According to optB88-vdW, Sn$_{2}$Mg$_{2}$Sr [Cmme, orthorhombic] has a density of states within about 0.4 eV of the Fermi energy of 0.193 states/eV per atom.
According to DFT (LDA), sulfur-site chlorine in InAgGeS4 [No. 82] (1 of 20 replaced) (remark: doubtful: it includes the strain energy of another functional's geometry) has a substitutional energy of 0.47 eV.
At the hybrid DFT (HSE06) level, the HfCu$_{2}$Tl$_{2}$S$_{4}$ (010) surface [C2/m, monoclinic] (slab thickness = 7.4 Å) shows a valence band maximum below the vacuum level of 5.60 eV.
According to DFT (r2SCAN), Hg$_{9}$Cd$_{3}$Mg$_{3}$P$_{2}$Te$_{13}$ [Cm, monoclinic] (near pair) (remark: doubtful) has a pair binding energy (negative = bound) of -0.167 eV.